* tetragonal ordered CoNiGe0.5Si0.5 (space group P4mm, no. 99): LDA density of states within about 0.2 eV of the Fermi energy 1.201 states/eV per atom, largest single-site spin moment (m_max) 0.000 Bohr magnetons
* monoclinic LaSc5O9 (space group Cm, no. 8), -1.6% uniaxial strain along [010]: r²SCAN unit-cell edge length a 13.88 Å, length of lattice vector b 3.210 Å, cell length c 8.194 Å, mass per unit volume 4.710 g/cc, ⟨d_NN⟩ 2.095 Å, shortest La–neighbor distance in the first coordination shell 2.275 Å